Computed values

Q: What does r2SCAN+rVV10 give for tetragonal (P42/nmc) Hf0.5Zr0.5O2 with N on 3.12% of the anion sites and F on 3.12% of the anion sites (stress-free, one quasi-random Hf16Zr16O60N2F2 cell) (remark: the tetragonal cell is distorted, and is tetragonal only on average)?
A: The effective coordination number of F is 2.7, the mean bond length of F is 2.239 Å, the effective coordination number of N is 3.8 and the mean bond length of N is 2.118 Å.